BaZn3Sn3 (R-3m) was studied in r2SCAN, where its mean Bader charge on barium atoms equals 1.23 e, its mean Bader charge on zinc atoms equals -0.05 e and its mean Bader charge on tin atoms equals -0.36 e.